PdSnBi2 in Cmmm; DFT-LDA; lowest ω_opt(Γ) (< 0 if imaginary): 40.33 cm-1
fluorite calcium difluoride; DFT (PBEsol); VRH shear modulus G: 42.23 GPa; isotropic Young's modulus in the Voigt–Reuss–Hill (VRH) scheme: 109.0 GPa; C11: 166.9 GPa; C12: 47.08 GPa; C44: 33.32 GPa; vs measured: shear modulus 42.72 GPa (fluorite, 295.5 K, Hill average of single-crystal constants, pulse ultrasonic), Young's modulus 103 GPa, C11 164 GPa (fluorite, single crystal), C12 43.98 GPa (single crystal, 298 K), C44 33.9 GPa (fluorite, single crystal, 298 K)
In3GaSe3S in Cm; PBEsol+D3(BJ); electron effective mass m*: 0.10 mₑ
V3Zn6AlGa2 in C2/m; DFT (PBEsol); electronic density of states near the Fermi level (within about 0.4 eV): 0.409 states/eV per atom; VRH shear modulus G: 86.27 GPa; isotropic Young's modulus in the Voigt–Reuss–Hill (VRH) scheme: 213.6 GPa; maximum zone-centre vibrational frequency of the computational cell: 354.8 cm-1; formation energy referenced to the P4/mmm phases of VZn2Ga and VZn2Al: 0.686 meV/atom; ν_VRH: 0.238
MgAgS2O6 in C2/m; HSE06 hybrid DFT; volume per atom: 13.6 Å3/atom
Ba3Ti2S7 in I4/mmm; DFT (PBEsol); electronic density of states near the Fermi level (within about 0.4 eV): 0.265 states/eV per atom
zinc blende beryllium selenide in F-43m; rSCAN; volume per atom: 17.1 Å3/atom
CaMgPt2Al in I-4m2; SevenNet-0 (machine-learned potential); C44: 24.80 GPa; ν_VRH: 0.396; longitudinal sound speed in the polycrystalline material: 4.039 km s⁻¹; S-wave velocity of the polycrystalline material: 1.674 km s⁻¹; elastic Debye temperature θD: 207.5 K
SrMgPtGe2 in I-4m2; r2SCAN meta-GGA; a-axis length: 4.290 Å; c lattice constant: 11.13 Å; crystal density: 7.332 g/cm^3; mean distance to the closest neighbouring atom: 2.725 Å
cubic Laves phase HfV2; r2SCAN meta-GGA (remark: without LO-TO splitting); maximum zone-center phonon frequency (no LO-TO splitting): 236 cm-1
Ti2Ag in I4/mmm; DFT (PBEsol); basal-plane ρλ: 16.27 10⁻¹⁶ Ω m²; c-axis resistivity–mean free path product: 9.894 10⁻¹⁶ Ω m²
Ti3C in Immm; SevenNet-0 (machine-learned potential); volume per atom: 14.4 Å3/atom
Be4Se3O in P-43m, +2% [110] uniaxial strain, lateral dimensions fixed; r2SCAN meta-GGA; mean distance to the closest neighbouring atom: 1.954 Å; shortest Se nearest-neighbour distance: 2.219 Å; longest Se–X distance (X = first-shell neighbor): 2.241 Å
SrCaHf2O6 in Imm2; r2SCAN+D3(BJ)-ATM; average high-frequency dielectric constant: 4.078; n∞ (orientational average): 2.019
In4Al2AsPSb4 in C2, at a pressure of 3 GPa; HSE06 hybrid DFT; theoretical Eg (direct): 0.895 eV
Ti5MoCo4 in P4/mmm, (110) in-plane biaxial strain of +0.75%; r2SCAN meta-GGA; strain perpendicular to the (110) plane: -0.790 %
Cs3Rb3ZnHg2Te3 in Imm2; r2SCAN+D3(BJ)-ATM; average high-frequency dielectric constant: 5.560; n∞ (orientational average): 2.358
LiScNiGe in F-43m; DFT (PBEsol); volume per atom: 13.4 Å3/atom
LiHg2BSe4 in I-4, (001) in-plane biaxial strain of -3%; DFT (PBEsol) (remark: doubtful); static dielectric constant κ: 15.9
RbNaLi2Se2 in P4mm; DD-PBE0; theoretical E_gap: 3.46 eV
SiBr2Cl in C2/m; G0W0+BSE; binding energy E_bind of the lowest momentum-direct exciton: 1.500 eV; photon energy of the first optically allowed exciton resonance: 5.803 eV; index of refraction at 589 nm (excitons included): 1.726
AuCdAlS3 in Cm; SevenNet-0 (machine-learned potential) (remark: without LO-TO splitting); maximum zone-center phonon frequency (no LO-TO splitting): 424 cm-1
WRu2Zn in Fm-3m, at a pressure of 2.5 GPa; HSE06 hybrid DFT (remark: without LO-TO splitting); maximum zone-center phonon frequency (no LO-TO splitting): 264 cm-1
BaSrMnTeO6 in F-43m; MACE-MPA-0 (machine-learned potential) (remark: not the ground state); volume per atom: 14.1 Å3/atom